Relaxed structures from a DFT study of the reaction N-SiH(NMe2)2* + NH3 + NH3 → N-SiH(NH2)(NMe2)* + HNMe2 + NH3 (co-reactant's ligand exchange; following N-H* + SiH(NMe2)3 → N-SiH(NMe2)2* + HNMe2; the grafted Si is bonded to one NH of the surface) on β-Si3N4(0001) with 6.0 NH2 and 6.0 NH per nm²

They can include metastable forms, forms that only their symmetry keeps from distorting, and reference structures, such as a clean host or a free molecule. Many lattices were held, and may come from another functional. Learned potentials proposed many of the starting structures, and made any amorphous part.

A slab (4 C, 63 H, 73 N and 46 Si atoms), relaxed in r2SCAN+rVV10 with the first 60 atoms held:
186
Lattice="13.1581 0 0 -6.5791 11.3953 0 0 0 27.5" pbc="T T F"
H 10.907 0.976 6
H 6.859 1.361 6
H 1.971 1.461 6
H 4.328 4.775 6
H 0.28 5.159 6
H 8.55 5.26 6
H -2.251 8.573 6
H 6.859 8.958 6
H 1.971 9.058 6
H 4.546 1.866 6.36
H -0.657 2.727 6.36
H 9.268 3.005 6.359
H -2.033 5.664 6.36
H 5.922 6.525 6.36
H 2.69 6.803 6.359
H 4.546 9.463 6.36
H -0.657 10.323 6.36
H -3.89 10.602 6.359
N 8.772 0 7.197
Si 10.487 0.212 7.197
Si 7.731 1.378 7.197
Si 1.52 2.207 7.197
N -0.203 2.392 7.197
N 4.609 2.426 7.197
N 8.752 2.779 7.197
N 2.193 3.798 7.197
Si 3.908 4.011 7.197
Si 1.152 5.177 7.197
Si 8.099 6.006 7.197
N -1.97 6.225 7.197
N 6.376 6.19 7.197
N 2.173 6.577 7.197
N -4.386 7.597 7.197
Si -2.672 7.809 7.197
Si 7.731 8.975 7.197
Si 1.52 9.804 7.197
N -0.203 9.989 7.197
N 4.609 10.023 7.197
N -4.406 10.375 7.197
N 4.386 0 8.649
N 10.985 1.02 8.649
N 1.97 1.372 8.649
N 6.782 1.406 8.649
Si 5.059 1.591 8.649
Si -1.152 2.42 8.649
Si 9.251 3.586 8.649
N -2.193 3.798 8.649
N 4.406 4.818 8.649
N 0.203 5.205 8.649
N 8.549 5.171 8.649
Si -1.52 5.39 8.649
Si 5.427 6.218 8.649
Si 2.672 7.384 8.649
N 4.386 7.597 8.649
N -2.173 8.617 8.649
N 1.97 8.969 8.649
N 6.782 9.003 8.649
Si 5.059 9.188 8.649
Si -1.152 10.017 8.649
Si -3.908 11.183 8.649
Si 10.49 0.2 10.098
Si 7.738 1.388 10.1
Si 1.506 2.208 10.103
N -0.219 2.394 10.095
N 4.613 2.412 10.094
N 8.759 2.791 10.092
N 2.193 3.8 10.132
Si 3.914 3.998 10.101
Si 1.159 5.19 10.102
Si 8.086 6.008 10.1
N -1.961 6.212 10.095
N 6.36 6.189 10.094
N 2.183 6.591 10.096
N -4.385 7.597 10.127
Si -2.665 7.798 10.101
Si 7.739 8.986 10.102
Si 1.505 9.801 10.105
N -0.219 9.986 10.095
N 4.618 10.01 10.097
N -4.401 10.39 10.094
N 2.191 11.392 10.127
N 10.981 1.01 11.546
N 6.79 1.422 11.549
N 1.95 1.379 11.558
Si 5.072 1.582 11.553
Si -1.167 2.409 11.553
Si 9.244 3.601 11.553
N -2.195 3.8 11.647
N 4.415 4.798 11.557
N 0.215 5.223 11.561
N 8.531 5.175 11.553
Si -1.507 5.387 11.557
Si 5.42 6.205 11.557
Si 2.675 7.401 11.555
N -2.167 8.597 11.555
N 1.949 8.967 11.565
N 6.8 9.011 11.556
Si 5.083 9.188 11.559
Si -1.165 10.005 11.556
Si -3.916 11.2 11.555
N -2.197 11.393 11.642
N 4.392 7.599 11.652
N -0.163 2.417 12.933
N 4.561 2.44 12.939
N 8.747 2.729 12.934
N -2.014 6.25 12.943
N 6.423 6.219 12.941
N 2.205 6.511 12.944
N -0.162 10.019 12.936
N 4.583 10.07 12.932
N -4.41 10.329 12.938
Si 10.469 0.233 13.006
Si 7.717 1.366 13.01
Si 1.53 2.203 13.025
Si 3.9 4.011 13.013
Si 1.152 5.156 13.013
Si 8.12 6.009 13.014
Si -2.68 7.826 13.018
Si 7.724 8.965 13.024
Si 1.532 9.815 13.025
N 8.766 0.005 13.152
N 2.194 3.794 13.177
N -4.384 7.597 13.172
H 4.145 1.808 13.625
H 9.506 2.674 13.614
H -0.532 3.038 13.649
H -2.447 5.619 13.62
H 3.003 6.384 13.573
H 6.091 6.915 13.612
H -3.664 10.304 13.633
H -0.514 10.678 13.631
H 4.299 9.454 13.688
H 1.909 7.949 14.283
N 10.874 1.135 14.425
N 6.733 1.293 14.426
N 2.074 1.378 14.443
N 4.34 4.92 14.417
N 8.682 5.173 14.422
N -2.244 8.723 14.427
N 6.75 8.88 14.447
N 2.009 8.956 14.449
H 8.36 4.222 14.546
N 0.175 5.142 14.455
H 5.32 5.141 14.534
H -0.503 5.896 14.498
H 1.72 0.438 14.574
H 11.86 1.229 14.635
H 6.071 2.041 14.582
H -1.264 8.902 14.608
H 6.244 9.702 14.76
H 10.388 0.761 15.233
H 7.272 8.518 15.236
H 7.251 1.061 15.264
H 1.928 1.92 15.288
H 3.93 4.579 15.277
H 0.772 5.177 15.277
H 8.606 5.706 15.279
H -2.73 8.44 15.267
H 4.136 7.81 15.38
H -0.662 3.564 15.906
Si 1.858 9.443 16.081
H 2.04 10.924 16.138
H 11.145 2.8 16.335
C 4.133 7.802 16.47
N -1.046 2.939 16.617
H -1.023 7.596 16.747
H -1.535 10.184 16.655
H 4.092 6.752 16.8
H 5.093 8.218 16.81
H 12.355 0.602 16.859
N 0.346 9.217 16.875
H 4.788 10.685 16.911
N 5.762 10.976 16.861
N 3.01 8.551 16.994
H -0.159 11.246 16.959
H 0.668 7.157 17.059
C -0.586 10.272 17.204
C -0.105 7.902 17.275
H -1.069 3.471 17.481
H 6.19 10.681 17.733
H -0.821 10.267 18.281
H -0.315 7.864 18.355
C 2.98 8.563 18.442
H 2.911 7.543 18.849
H 2.119 9.13 18.802
H 3.892 9.019 18.862

A slab (2 C, 53 H, 71 N and 46 Si atoms), relaxed in r2SCAN+rVV10 with the first 60 atoms held:
172
Lattice="13.1581 0 0 -6.5791 11.3953 0 0 0 27.5" pbc="T T F"
H 10.907 0.976 6
H 6.859 1.361 6
H 1.971 1.461 6
H 4.328 4.775 6
H 0.28 5.159 6
H 8.55 5.26 6
H -2.251 8.573 6
H 6.859 8.958 6
H 1.971 9.058 6
H 4.546 1.866 6.36
H -0.657 2.727 6.36
H 9.269 3.005 6.359
H -2.033 5.664 6.36
H 5.922 6.525 6.36
H 2.689 6.803 6.359
H 4.546 9.463 6.36
H -0.657 10.323 6.36
H -3.89 10.602 6.359
N 8.772 0 7.197
Si 10.487 0.212 7.197
Si 7.731 1.379 7.197
Si 1.52 2.207 7.197
N -0.203 2.392 7.197
N 4.609 2.426 7.197
N 8.752 2.779 7.197
N 2.193 3.798 7.197
Si 3.908 4.011 7.197
Si 1.152 5.177 7.197
Si 8.099 6.006 7.197
N -1.97 6.225 7.197
N 6.376 6.191 7.197
N 2.173 6.577 7.197
N -4.386 7.597 7.197
Si -2.672 7.809 7.197
Si 7.731 8.975 7.197
Si 1.52 9.804 7.197
N -0.203 9.989 7.197
N 4.609 10.023 7.197
N -4.406 10.375 7.197
N 4.386 0 8.649
N 10.985 1.02 8.649
N 1.97 1.372 8.649
N 6.783 1.406 8.649
Si 5.059 1.591 8.649
Si -1.152 2.42 8.649
Si 9.251 3.586 8.649
N -2.193 3.799 8.649
N 4.406 4.818 8.649
N 0.203 5.205 8.649
N 8.549 5.171 8.649
Si -1.52 5.389 8.649
Si 5.427 6.218 8.649
Si 2.672 7.384 8.649
N 4.386 7.597 8.649
N -2.173 8.617 8.649
N 1.97 8.969 8.649
N 6.782 9.003 8.649
Si 5.059 9.188 8.649
Si -1.152 10.017 8.649
Si -3.908 11.183 8.649
Si 10.492 0.2 10.101
Si 7.738 1.384 10.101
Si 1.504 2.208 10.102
N -0.221 2.392 10.096
N 4.617 2.413 10.094
N 8.76 2.79 10.095
N 2.193 3.798 10.131
Si 3.914 3.997 10.1
Si 1.16 5.189 10.101
Si 8.088 6.012 10.098
N -1.961 6.212 10.095
N 6.362 6.19 10.093
N 2.183 6.59 10.093
N -4.385 7.6 10.128
Si -2.663 7.799 10.102
Si 7.739 8.989 10.101
Si 1.505 9.802 10.104
N -0.219 9.988 10.093
N 4.619 10.01 10.096
N -4.401 10.391 10.094
N 2.194 11.391 10.123
Si 9.245 3.608 11.547
N 4.382 0.003 11.641
N 10.986 1.001 11.556
N 1.949 1.377 11.556
N 6.796 1.414 11.551
Si 5.08 1.586 11.555
Si -1.166 2.404 11.56
N 4.414 4.798 11.555
N 0.218 5.222 11.557
N 8.542 5.186 11.551
Si -1.503 5.386 11.556
Si 5.418 6.204 11.553
Si 2.671 7.401 11.552
N 4.389 7.596 11.647
N -2.167 8.6 11.555
N 1.945 8.968 11.563
N 6.798 9.015 11.557
Si 5.078 9.184 11.556
Si -1.165 10.01 11.553
Si -3.913 11.201 11.555
N -2.193 3.799 11.653
N -0.156 2.423 12.94
N 4.578 2.449 12.942
N 8.713 2.746 12.923
N 6.424 6.216 12.935
N -2.013 6.255 12.937
N 2.203 6.506 12.938
N -0.166 10.032 12.932
N 4.569 10.051 12.937
N -4.404 10.325 12.938
Si 10.467 0.219 13.023
Si 7.711 1.364 13.027
Si 1.539 2.206 13.021
Si 3.905 4.015 13.016
Si 1.149 5.155 13.016
Si 8.119 6.014 13.011
Si -2.675 7.83 13.021
Si 7.727 8.962 13.02
Si 1.526 9.82 13.024
N 8.766 0.009 13.141
N 2.199 3.794 13.181
N -4.38 7.599 13.182
H 4.173 1.816 13.632
H -0.491 3.1 13.627
H -2.395 5.618 13.635
H 2.997 6.388 13.574
H 6.09 6.903 13.613
H 4.192 9.423 13.647
H -3.644 10.28 13.619
H -0.514 10.701 13.62
H 9.277 2.98 13.729
H 1.918 7.937 14.21
N 2.102 1.378 14.428
N 4.34 4.932 14.417
N 0.145 5.099 14.424
N 8.644 5.176 14.443
N -2.24 8.728 14.428
N 1.997 8.937 14.424
N 6.726 8.884 14.426
N 10.989 0.905 14.524
H 11.976 1.143 14.533
N 6.775 1.277 14.459
H 5.319 5.149 14.543
H 1.796 0.425 14.569
H -0.492 5.876 14.554
H -1.263 8.931 14.59
H 6.07 9.637 14.584
H 6.097 1.985 14.692
H 8.127 4.338 14.683
H 10.476 1.704 14.877
H 8.687 5.788 15.25
H 7.235 0.855 15.262
H 2.045 1.917 15.282
H 3.916 4.612 15.278
H 0.658 4.912 15.276
H -2.703 8.442 15.28
H 7.215 8.639 15.277
H 3.017 11.243 15.851
H 4.469 7.455 16.007
Si 1.795 9.233 16.103
N 2.239 10.862 16.389
H 2.392 6.049 16.491
H 0.397 9.02 16.579
H 4.507 9.097 16.682
C 4.145 8.079 16.857
N 2.702 8.088 17.027
C 2.168 6.771 17.299
H 1.082 6.82 17.417
H 2.297 11.164 17.353
H 4.636 7.699 17.763
H 2.592 6.365 18.227

A slab (2 C, 53 H, 71 N and 46 Si atoms), relaxed in r2SCAN+rVV10 with the first 60 atoms held:
172
Lattice="13.1581 0 0 -6.5791 11.3953 0 0 0 27.5" pbc="T T F"
H 10.907 0.976 6
H 6.859 1.361 6
H 1.971 1.461 6
H 4.328 4.775 6
H 0.28 5.159 6
H 8.55 5.26 6
H -2.251 8.573 6
H 6.859 8.958 6
H 1.971 9.058 6
H 4.546 1.866 6.36
H -0.657 2.727 6.36
H 9.269 3.005 6.359
H -2.033 5.664 6.36
H 5.922 6.525 6.36
H 2.689 6.803 6.359
H 4.546 9.463 6.36
H -0.657 10.323 6.36
H -3.89 10.602 6.359
N 8.772 0 7.197
Si 10.487 0.212 7.197
Si 7.731 1.379 7.197
Si 1.52 2.207 7.197
N -0.203 2.392 7.197
N 4.609 2.426 7.197
N 8.752 2.779 7.197
N 2.193 3.798 7.197
Si 3.908 4.011 7.197
Si 1.152 5.177 7.197
Si 8.099 6.006 7.197
N -1.97 6.225 7.197
N 6.376 6.191 7.197
N 2.173 6.577 7.197
N -4.386 7.597 7.197
Si -2.672 7.809 7.197
Si 7.731 8.975 7.197
Si 1.52 9.804 7.197
N -0.203 9.989 7.197
N 4.609 10.023 7.197
N -4.406 10.375 7.197
N 4.386 0 8.649
N 10.985 1.02 8.649
N 1.97 1.372 8.649
N 6.783 1.406 8.649
Si 5.059 1.591 8.649
Si -1.152 2.42 8.649
Si 9.251 3.586 8.649
N -2.193 3.799 8.649
N 4.406 4.818 8.649
N 0.203 5.205 8.649
N 8.549 5.171 8.649
Si -1.52 5.389 8.649
Si 5.427 6.218 8.649
Si 2.672 7.384 8.649
N 4.386 7.597 8.649
N -2.173 8.617 8.649
N 1.97 8.969 8.649
N 6.782 9.003 8.649
Si 5.059 9.188 8.649
Si -1.152 10.017 8.649
Si -3.908 11.183 8.649
Si 10.494 0.2 10.104
Si 7.739 1.39 10.103
Si 1.505 2.208 10.101
N -0.22 2.391 10.094
N 4.618 2.413 10.093
N 8.762 2.791 10.095
N 2.193 3.799 10.133
Si 3.914 3.998 10.1
Si 1.159 5.189 10.101
Si 8.087 6.006 10.102
N -1.962 6.212 10.093
N 6.362 6.189 10.093
N 2.182 6.59 10.092
N -4.386 7.597 10.132
Si -2.665 7.798 10.102
Si 7.738 8.988 10.102
Si 1.505 9.802 10.105
N -0.219 9.989 10.092
N 4.617 10.009 10.095
N -4.401 10.39 10.093
N 2.194 11.393 10.139
Si 2.673 7.399 11.549
N 4.382 0.003 11.638
N 10.994 0.998 11.562
N 1.947 1.375 11.555
N 6.797 1.424 11.556
Si 5.077 1.586 11.553
Si -1.164 2.41 11.555
Si 9.246 3.601 11.557
N -2.193 3.799 11.645
N 4.415 4.798 11.554
N 0.217 5.225 11.556
N 8.531 5.173 11.556
Si -1.505 5.387 11.555
Si 5.421 6.204 11.554
N 4.39 7.594 11.642
N -2.167 8.6 11.554
N 1.944 8.967 11.563
N 6.795 9.02 11.556
Si 5.075 9.181 11.555
Si -1.168 10.009 11.55
Si -3.914 11.199 11.554
N -0.154 2.441 12.933
N 4.555 2.447 12.933
N 8.759 2.719 12.938
N 6.425 6.222 12.936
N -2.017 6.252 12.936
N 2.207 6.503 12.933
N -0.166 10.04 12.927
N 4.541 10.035 12.935
N -4.401 10.322 12.936
Si 10.48 0.224 13.028
Si 7.719 1.365 13.025
Si 1.538 2.21 13.018
Si 3.9 4.019 13.013
Si 1.148 5.158 13.016
Si 8.12 6.009 13.019
Si -2.678 7.827 13.02
Si 7.727 8.961 13.018
Si 1.522 9.809 13.027
N 8.769 0 13.205
N 2.196 3.798 13.181
N -4.384 7.598 13.181
H 4.132 1.813 13.613
H 9.508 2.679 13.63
H -0.485 3.135 13.607
H -2.434 5.619 13.62
H 2.999 6.391 13.572
H 6.088 6.908 13.614
H 4.148 9.4 13.628
H -3.64 10.274 13.616
H -0.517 10.712 13.611
H 1.866 7.903 14.184
N 10.967 1.109 14.427
N 6.702 1.309 14.414
N 2.096 1.375 14.423
H 11.942 1.383 14.433
N 4.344 4.929 14.416
N 0.149 5.108 14.423
N 8.68 5.175 14.423
N -2.236 8.727 14.425
N 1.973 8.898 14.415
N 6.72 8.894 14.42
H 6.022 2.045 14.542
H 5.326 5.138 14.54
H -0.519 5.858 14.545
H 1.788 0.421 14.55
H 8.37 4.223 14.562
H -1.254 8.922 14.573
H 6.058 9.647 14.553
H 10.72 0.657 15.302
H 7.1 0.996 15.288
H 2.021 1.906 15.281
H 3.922 4.605 15.277
H 0.648 4.918 15.283
H 8.634 5.71 15.281
H -2.676 8.414 15.28
H 7.206 8.673 15.279
H 8.86 0.005 15.527
H 4.513 7.343 16.114
Si 1.814 9.179 16.098
N 2.348 10.792 16.334
H 0.426 8.928 16.59
H 4.546 9.063 16.556
H 2.467 6.007 16.818
C 4.195 8.078 16.872
N 2.754 8.101 17.047
H 2.191 11.28 17.203
C 2.225 6.836 17.507
H 1.137 6.891 17.603
H 4.693 7.828 17.819
H 2.64 6.574 18.49

A slab (2 C, 53 H, 71 N and 46 Si atoms), relaxed in r2SCAN+rVV10 with the first 60 atoms held:
172
Lattice="13.1581 0 0 -6.5791 11.3953 0 0 0 27.5" pbc="T T F"
H 10.907 0.976 6
H 6.859 1.361 6
H 1.971 1.461 6
H 4.328 4.775 6
H 0.28 5.159 6
H 8.55 5.26 6
H -2.251 8.573 6
H 6.859 8.958 6
H 1.971 9.058 6
H 4.546 1.866 6.36
H -0.657 2.727 6.36
H 9.269 3.005 6.359
H -2.033 5.664 6.36
H 5.922 6.525 6.36
H 2.689 6.803 6.359
H 4.546 9.463 6.36
H -0.657 10.323 6.36
H -3.89 10.602 6.359
N 8.772 0 7.197
Si 10.487 0.212 7.197
Si 7.731 1.379 7.197
Si 1.52 2.207 7.197
N -0.203 2.392 7.197
N 4.609 2.426 7.197
N 8.752 2.779 7.197
N 2.193 3.798 7.197
Si 3.908 4.011 7.197
Si 1.152 5.177 7.197
Si 8.099 6.006 7.197
N -1.97 6.225 7.197
N 6.376 6.191 7.197
N 2.173 6.577 7.197
N -4.386 7.597 7.197
Si -2.672 7.809 7.197
Si 7.731 8.975 7.197
Si 1.52 9.804 7.197
N -0.203 9.989 7.197
N 4.609 10.023 7.197
N -4.406 10.375 7.197
N 4.386 0 8.649
N 10.985 1.02 8.649
N 1.97 1.372 8.649
N 6.783 1.406 8.649
Si 5.059 1.591 8.649
Si -1.152 2.42 8.649
Si 9.251 3.586 8.649
N -2.193 3.799 8.649
N 4.406 4.818 8.649
N 0.203 5.205 8.649
N 8.549 5.171 8.649
Si -1.52 5.389 8.649
Si 5.427 6.218 8.649
Si 2.672 7.384 8.649
N 4.386 7.597 8.649
N -2.173 8.617 8.649
N 1.97 8.969 8.649
N 6.782 9.003 8.649
Si 5.059 9.188 8.649
Si -1.152 10.017 8.649
Si -3.908 11.183 8.649
Si 10.494 0.2 10.103
Si 7.738 1.387 10.102
Si 1.504 2.207 10.102
N -0.221 2.391 10.096
N 4.618 2.413 10.094
N 8.76 2.79 10.093
N 2.192 3.798 10.131
Si 3.914 3.997 10.101
Si 1.16 5.19 10.1
Si 8.086 6.01 10.099
N -1.961 6.212 10.094
N 6.361 6.189 10.093
N 2.182 6.591 10.094
N -4.385 7.599 10.129
Si -2.664 7.798 10.102
Si 7.739 8.988 10.102
Si 1.505 9.802 10.104
N -0.219 9.989 10.093
N 4.619 10.01 10.094
N -4.4 10.39 10.094
N 2.194 11.393 10.134
Si 9.245 3.606 11.546
N 4.384 0.001 11.643
N 10.989 1 11.56
N 1.948 1.375 11.556
N 6.797 1.42 11.556
Si 5.078 1.586 11.556
Si -1.165 2.405 11.558
N 4.413 4.799 11.554
N 0.216 5.221 11.555
N 8.537 5.181 11.551
Si -1.504 5.387 11.555
Si 5.418 6.204 11.554
Si 2.67 7.402 11.555
N 4.389 7.595 11.646
N -2.166 8.6 11.555
N 1.948 8.971 11.561
N 6.797 9.015 11.557
Si 5.078 9.182 11.554
Si -1.164 10.009 11.553
Si -3.913 11.198 11.556
N -2.194 3.798 11.651
N -0.158 2.431 12.941
N 4.566 2.449 12.937
N 8.735 2.735 12.926
N 6.425 6.217 12.934
N -2.018 6.252 12.936
N 2.194 6.51 12.94
N -0.159 10.032 12.929
N 4.563 10.05 12.93
N -4.405 10.322 12.938
Si 10.473 0.221 13.027
Si 7.715 1.364 13.027
Si 1.538 2.206 13.02
Si 3.902 4.019 13.016
Si 1.149 5.156 13.014
Si 8.119 6.011 13.013
Si -2.678 7.828 13.02
Si 7.722 8.961 13.024
Si 1.533 9.812 13.027
N 8.769 0.007 13.191
N 2.196 3.796 13.181
N -4.382 7.598 13.182
H 4.152 1.815 13.622
H -0.47 3.15 13.598
H -2.43 5.617 13.621
H 2.983 6.408 13.585
H 6.091 6.906 13.611
H -3.65 10.282 13.624
H -0.512 10.693 13.621
H 9.429 2.821 13.659
H 4.216 9.418 13.65
H 1.873 7.94 14.29
N 6.738 1.31 14.437
N 2.099 1.372 14.424
N 4.341 4.932 14.415
N 0.135 5.087 14.413
N 8.665 5.172 14.43
N -2.228 8.724 14.426
N 2.005 8.943 14.429
N 6.724 8.871 14.427
N 10.995 0.957 14.496
H 11.901 1.409 14.489
H 5.318 5.156 14.542
H -0.525 5.844 14.534
H 1.779 0.421 14.554
H 6.054 2.028 14.618
H 8.246 4.268 14.606
H -1.245 8.923 14.563
H 6.049 9.597 14.62
H 10.332 1.453 15.073
H 7.132 0.902 15.273
H 2.025 1.903 15.282
H 3.91 4.628 15.278
H 0.632 4.898 15.275
H 8.636 5.743 15.265
H -2.664 8.413 15.285
H 7.194 8.577 15.273
H 4.094 10.69 15.802
Si 2.109 9.421 16.074
H 2.354 6.208 16.355
N 3.693 9.979 16.415
H 1.031 10.412 16.379
H -0.006 7.048 16.704
H 3.693 7.266 16.845
C 2.678 6.955 17.104
N 1.795 8.106 17.142
C 0.426 7.741 17.448
H 3.895 10.21 17.379
H -0.204 8.634 17.482
H 2.704 6.454 18.082
H 0.369 7.248 18.428

A slab (2 C, 53 H, 71 N and 46 Si atoms), relaxed in r2SCAN+rVV10 with the first 60 atoms held:
172
Lattice="13.1581 0 0 -6.5791 11.3953 0 0 0 27.5" pbc="T T F"
H 10.907 0.976 6
H 6.859 1.361 6
H 1.971 1.461 6
H 4.328 4.775 6
H 0.28 5.159 6
H 8.55 5.26 6
H -2.251 8.573 6
H 6.859 8.958 6
H 1.971 9.058 6
H 4.546 1.866 6.36
H -0.657 2.727 6.36
H 9.268 3.005 6.359
H -2.033 5.664 6.36
H 5.922 6.525 6.36
H 2.69 6.803 6.359
H 4.546 9.463 6.36
H -0.657 10.323 6.36
H -3.89 10.602 6.359
N 8.772 0 7.197
Si 10.487 0.212 7.197
Si 7.731 1.378 7.197
Si 1.52 2.207 7.197
N -0.203 2.392 7.197
N 4.609 2.426 7.197
N 8.752 2.779 7.197
N 2.193 3.798 7.197
Si 3.908 4.011 7.197
Si 1.152 5.177 7.197
Si 8.099 6.006 7.197
N -1.97 6.225 7.197
N 6.376 6.19 7.197
N 2.173 6.577 7.197
N -4.386 7.597 7.197
Si -2.672 7.809 7.197
Si 7.731 8.975 7.197
Si 1.52 9.804 7.197
N -0.203 9.989 7.197
N 4.609 10.023 7.197
N -4.406 10.375 7.197
N 4.386 0 8.649
N 10.985 1.02 8.649
N 1.97 1.372 8.649
N 6.782 1.406 8.649
Si 5.059 1.591 8.649
Si -1.152 2.42 8.649
Si 9.251 3.586 8.649
N -2.193 3.798 8.649
N 4.406 4.818 8.649
N 0.203 5.205 8.649
N 8.549 5.171 8.649
Si -1.52 5.39 8.649
Si 5.427 6.218 8.649
Si 2.672 7.384 8.649
N 4.386 7.597 8.649
N -2.173 8.617 8.649
N 1.97 8.969 8.649
N 6.782 9.003 8.649
Si 5.059 9.188 8.649
Si -1.152 10.017 8.649
Si -3.908 11.183 8.649
Si 10.492 0.201 10.102
Si 7.738 1.389 10.101
Si 1.505 2.208 10.102
N -0.219 2.392 10.094
N 4.616 2.413 10.095
N 8.761 2.791 10.094
N 2.193 3.798 10.132
Si 3.914 3.998 10.101
Si 1.159 5.189 10.101
Si 8.086 6.007 10.102
N -1.961 6.212 10.094
N 6.361 6.19 10.094
N 2.183 6.589 10.093
N -4.386 7.597 10.132
Si -2.665 7.798 10.102
Si 7.738 8.987 10.101
Si 1.505 9.803 10.103
N -0.22 9.989 10.094
N 4.617 10.01 10.094
N -4.4 10.39 10.095
N 2.193 11.394 10.13
N 4.383 0.002 11.645
N 10.993 1.002 11.555
N 1.95 1.376 11.557
N 6.794 1.422 11.554
Si 5.076 1.587 11.556
Si -1.162 2.408 11.557
Si 9.247 3.601 11.556
N -2.192 3.798 11.647
N 4.413 4.799 11.555
N 0.216 5.222 11.556
N 8.533 5.175 11.555
Si -1.505 5.386 11.556
Si 5.418 6.205 11.555
Si 2.67 7.4 11.552
N 4.388 7.597 11.649
N -2.168 8.601 11.556
N 1.945 8.969 11.56
N 6.795 9.016 11.556
Si 5.076 9.184 11.554
Si -1.165 10.009 11.554
Si -3.914 11.199 11.557
N -0.157 2.423 12.938
N 4.569 2.451 12.941
N 8.752 2.728 12.937
N 6.426 6.219 12.935
N -2.018 6.251 12.937
N 2.197 6.507 12.936
N -0.163 10.029 12.934
N 4.561 10.051 12.934
N -4.406 10.322 12.941
Si 10.474 0.231 13.018
Si 7.723 1.365 13.017
Si 1.537 2.208 13.02
Si 3.901 4.02 13.017
Si 1.146 5.155 13.017
Si 8.12 6.007 13.019
Si -2.68 7.825 13.018
Si 7.723 8.959 13.018
Si 1.529 9.816 13.022
N 8.772 0.003 13.165
N 2.197 3.796 13.181
N -4.386 7.598 13.185
H 4.153 1.818 13.625
H 9.51 2.676 13.62
H -0.499 3.096 13.624
H -2.433 5.618 13.622
H 2.988 6.397 13.577
H 6.086 6.897 13.618
H 4.158 9.415 13.62
H -3.644 10.273 13.619
H -0.504 10.705 13.619
H 1.881 7.927 14.237
N 10.909 1.128 14.426
N 6.735 1.283 14.431
N 2.101 1.377 14.426
N 4.34 4.939 14.416
N 0.147 5.1 14.424
N 8.679 5.175 14.425
N -2.232 8.724 14.425
N 2.011 8.929 14.414
N 6.714 8.893 14.43
H -0.515 5.856 14.549
H -1.247 8.923 14.549
H 1.793 0.423 14.557
H 11.888 1.334 14.567
H 6.076 2.031 14.597
H 8.377 4.219 14.558
H 5.324 5.128 14.556
H 6.077 9.67 14.558
H 10.467 0.798 15.276
H 7.241 1.03 15.271
H 2.035 1.91 15.283
H 3.89 4.647 15.274
H 0.652 4.914 15.281
H 8.623 5.708 15.283
H -2.651 8.392 15.284
H 7.236 8.714 15.28
H 4.166 7.995 16.012
Si 2.183 9.323 16.069
H 2.436 10.787 16.169
N 3.417 8.275 16.63
H -0.563 7.559 16.685
H -0.99 10.099 16.697
N 0.846 9.094 17.129
H 1.062 7.013 17.156
C 0.297 7.769 17.345
H 0.347 11.125 17.252
C -0.121 10.145 17.375
H 3.699 8.258 17.597
H -0.047 7.655 18.382
H -0.5 10.083 18.405
